Calculated properties

compound; space group; system; theory; remark; result
N-covered Mo(100) at a coverage of 1.3 N atoms/nm², starting from the clean surface; -; removal of one surface atom as Mo(g), lateral cell area of 0.79 nm²; RPBE//r2SCAN+rVV10; "not checked against measurements; an upper bound; r2SCAN+rVV10's magnetism here may be an artefact"; removal energy (at the easiest site found, with any ligands taken from the surface) 5.91 eV
the gas-phase reaction WI5 → WI4 + I; -; -; a collision-limit estimate on ωB97M(2)//PBE0-D3(BJ); not checked against measurements; "log10 of an upper bound on the high-pressure rate constant in s⁻¹ (200 °C) 1.6; log10 of an upper bound on the high-pressure rate constant in s⁻¹ (300 °C) 4.1; log10 of an upper bound on the high-pressure rate constant in s⁻¹ (400 °C) 5.8"
reaction Ir(MeCp)(chd)(g) + 41/3 O2(g) → Ir(s) + 12 CO2(g) + 25/6 H2(g) + 10/3 H2O(g); -; chd: 1,3-cyclohexadiene; ωB97M(2) with measured sublimation enthalpies; the same calculation in ωB97M-V missed its lab check; reaction enthalpy at 298 K -57.73 eV
O dangling bond (backed by one Si) with added CH3 near the interface of SiO2 on Si(001); -; 4.0 Å into the a-SiO₂ from interface 1; HSE; "one site in one model; the site was built around H, so may be tight; a lower structure may be missing; not checked against measurements"; "passivation reaction energy (negative if exothermic) exchanging atoms with graphite and H2 molecules (Fermi level at mid-gap of Si) -1.44 eV; passivation reaction energy (negative if exothermic) from CH4, releasing 1/2 H2 (Fermi level at mid-gap of Si) -0.07 eV"
bare Pt(111); -; one impact of a neutral 14.3 eV Xe atom, incident at 45° from the normal, on a line that passes 1.17 Å from Pt at the top and 1.94 Å from Pt at the top, slab at 0 K, at the moment of the greatest force on the projectile; r2SCAN molecular dynamics; one trajectory, not a mean; "force on the projectile 23.0 eV/Å; distance from the projectile to the nearest Pt atom 2.00 Å; depth of the projectile (below the host's highest atom, negative above it) -1.72 Å; kinetic energy of the projectile 7.05 eV"
diamond cubic Si; Fd-3m; Cl on Si's site, charge +2, spin 1/2, about C2v symmetry, nucleus: Si with 4 Si at 2.35 to 2.37 Å, 3.54 Å from the atom with the most spin, mean of 4 alike; HSE; -; "net spin on the atom (in its Voronoi cell) 0.011 electrons; net s spin on the atom (in its PAW sphere) 0.002 electrons; net p spin on the atom (in its PAW sphere) 0.001 electrons; net d spin on the atom (in its PAW sphere) 0.001 electrons"
amorphous SiO2 with 4.1 Si-CH3 per nm²; -; "O atom (in a molecule with no bond to the surface; bonded to H and C; donating an H bond to O) of intact adsorbed CF3COOH, coverage 0.69 per nm²"; r2SCAN ΔSCF on r2SCAN+rVV10 geometries; "not checked against measurements; one small patch, and a learned potential made the glass"; "core-level O 1s binding-energy shift (relative to O bonded to H and C in gaseous CF3COOH) -2.12 eV; initial-state part of the O 1s shift (relative to O bonded to H and C in gaseous CF3COOH) -0.92 eV; final-state (screening) part of the O 1s shift (relative to O bonded to H and C in gaseous CF3COOH) -1.20 eV"
zinc blende Al0.67Sc0.33N with Be on 2.08% of the cation sites and O on 2.08% of the anion sites; -; stress-free, one quasi-random Al31Sc16BeN47O cell; HSE06 on r2SCAN+rVV10 geometries; this method missed its lab check; calculated band gap (counting any defect levels) 4.0 eV
gas-phase dissociative electron attachment e⁻ + Ni(OH)(acac) → Ni(OH) + acac⁻; -; acac: acetylacetonato; PBE0-D3(BJ)//ωB97X-D3(BJ); not checked against measurements; thermochemical threshold energy at 0 K 1.50 eV
the gas-phase reaction Co(iPr-amd)2 → CoH(iPr-amd) + CH3CH(CH3)NC(CH3)NC(CH3)CH3; -; iPr-amd: N,N'-diisopropylacetamidinate; r2SCAN+rVV10//PBE0-D3(BJ); not checked against measurements; reaction enthalpy at 298 K 245.2 kJ/mol
free-standing (101) slab of nonpolar orthorhombic (Pbcn) ZrO₂ with 8 cation layers; -; indexed with a = 5.0 Å, b = 5.6 Å, c = 5.2 Å, coverage of 3 H₂O per 41 Å² on each surface; LDA on r2SCAN+rVV10 geometries; not checked against measurements; energy of the crystal that it was cut from relative to the bulk monoclinic (P21/c) phase 198.1 meV per cation
zinc-blende GaP; F-43m; vacancy of Ga next to a vacancy of P, charge +1, spin 1/2, about Cs symmetry; PBEsol on HSE06 geometries; -; "net spin on all the Ga atoms 0.12 electrons; net spin on all the P atoms 0.88 electrons"
P21/c HfO₂ doped with 12.5% Si on cation sites, the dopants filling adjacent cation planes in turn perpendicular to the b axis of the polar phase; -; unstrained Hf₂₈Si₄O₆₄ supercell; GGA-PBEsol; not checked against measurements; mean optical permittivity 4.80
amorphous InGaZnO4 of low density (5.53 g/cm³); -; "O atom (bonded to 2 Ga and 1 Zn; 3.85 Å from the defect) at interstitial H (charge -1; as a hydroxyl; nearest metals Ga at 2.4 Å, In at 2.6 Å, In at 2.7 Å, Ga at 2.7 Å and Ga at 2.9 Å)"; LAK on r2SCAN geometries; "such values missed their lab check; a learned potential made the glass; metals trap two of the electrons, and in HSE06 such forms are almost never as stable as charge +1"; quadrupole coupling C_Q of ¹⁷O 5.70 MHz
phenol adsorbed on amorphous Al2O3 with 7.2 OH per nm²; -; not dissociated, surface concentration 0.90E14 cm-2; rev-vdW-DF2//r2SCAN+rVV10; "not checked against measurements; one small patch, and a learned potential made the glass; the surface is metastable, as it has a lower form"; adsorption energy (negative if bound) -1.08 eV
HfO2; Pca21; interstitial Ar; HSE; "the carriers may be the host's own; a lower state may be missing; the host's gap may be too narrow; the guest may have taken a host atom's site; this method missed its lab check"; "transition level above valence band (+2/0) 1.68 eV; transition level below conduction band (+2/0) 4.39 eV"
a-InGaZnO (In:Ga:Zn = 1:2:1); -; "O atom (bonded to 1 In, 2 Ga and 1 Zn; 3.82 Å from the defect) at an O vacancy holding one H (charge +1; as H on metal; the missing O was bonded to 1 In, 1 Ga and 1 Zn; nearest metals Ga at 1.7 Å, Zn at 1.9 Å, In at 2.9 Å, Zn at 3.5 Å and Ga at 3.5 Å)"; r²SCAN; "not checked against measurements; a learned potential made the glass; includes a lasting rearrangement of the glass; without the cell's charged background, about 0.2 eV higher per unit of positive charge; with the core hole its sign may differ"; "initial-state O 1s binding-energy shift (relative to its element's mean in the defect-free film) -0.04 eV; initial-state O 1s binding-energy shift (relative to the same atom without the defect) 0.06 eV"
wurtzite ZnO; P63mc; Ag on Zn's site, charge +1, spin 1, about Cs symmetry, nucleus: O with 4 Zn at 1.95 to 1.98 Å, 5.1 Å from the atom with the most spin, mean of 2 alike; PBEsol on HSE06 geometries; -; "isotropic ¹⁷O hyperfine coupling a -0.90 MHz; axial ¹⁷O hyperfine coupling b (A∥ = a + 2b) -1.89 MHz; quadrupole coupling eQVzz/h of ¹⁷O -0.47 MHz; net spin on the atom (in its Voronoi cell) 0.024 electrons"
Sr-doped ferroelectric HfO₂ (Pca21, 6.25% cation substitution, 3.12% of O sites vacant for charge compensation) with dopants filling adjacent (001) cation planes one after another; -; cell and ions relaxed to zero stress, Hf₃₀Sr₂O₆₂ cell, single-domain state, 1 along the long axis, 3 along P measured from the fluorite phase; r2SCAN+rVV10; not checked against measurements; "piezoelectric constant d33 -2.1 pm/V; piezoelectric constant d31 -0.5 pm/V; piezoelectric constant d32 -6.2 pm/V; piezoelectric constant d15 -1.4 pm/V; piezoelectric constant d24 6.0 pm/V; piezoelectric constant d33,f of a clamped film (along c) -4.01 pm/V"
Ru(0001) (clean surface); -; "reaction [C2H3O2]* + RuCpEt(CO)2 → [C2H3O2]Ru(C5H5)Et(CO)* + CO (RuCpEt(CO)2 = dicarbonyl(cyclopentadienyl)(ethyl)ruthenium) at a full inhibitor layer of acetic acid (bound by AcOH → C2H3O2* + ½ H2; 7.6 per nm²), supercell area 1.57 nm², p_gas = 10 Pa"; transition-state theory on r2SCAN+rVV10; "not checked against measurements; a higher saddle may lie on the way; an unconfirmed saddle; with estimated vibrations"; "log10 of the net rate per site in s⁻¹, ignoring competing reactions (150 °C) -33.6; log10 of the net rate per site in s⁻¹, ignoring competing reactions (250 °C) -27.8; log10 of the net rate per site in s⁻¹, ignoring competing reactions (350 °C) -23.8"
SiH₃* on Si-terminated tetragonal WSi₂(112); -; simulation cell of 1.24 nm² in the surface plane; r2SCAN+rVV10//rev-vdW-DF2; not checked against measurements; "mean formation energy per adsorbate (7.2 per nm², against SiH4(g) and H2(g)) -0.52 eV; mean formation energy per adsorbate (9.6 per nm², against SiH4(g) and H2(g)) -0.25 eV"
TaBr* + NH₂* formation from Ta(NH₂)Br* on the (101̄1) plane of ε-TaN with a terminating N layer; -; -; RPBE//rev-vdW-DF2; -; activation barrier from the adsorbed reactant 0.67 eV
N₂_i molecule in a-In-Ga-Zn-O at an In:Ga:Zn atomic ratio of 3:1:2; -; at a site beside a void where it rests at charge 0 as an N2 molecule, with N bonded to Zn at 2.18 Å, and N bonded to Zn at 2.28 Å, Fermi level at the conduction band minimum, against N2 gas; DD-PBE0; "a learned potential made the glass; not checked against measurements; without dispersion; one site in one model"; formation energy (charge 0) 1.46 eV
isolated neutral Ga–Pb diatomic system; -; lowest state found, E(AB) − E(A) − E(B); scalar-relativistic ωB97M-V; not checked against measurements; "interaction energy (0.35 Å apart) 8812.9 eV; interaction energy (0.4 Å apart) 6073.1 eV; interaction energy (0.45 Å apart) 4299.2 eV; interaction energy (0.5 Å apart) 3075.8 eV; interaction energy (0.6 Å apart) 1624.9 eV; interaction energy (0.7 Å apart) 922.7 eV"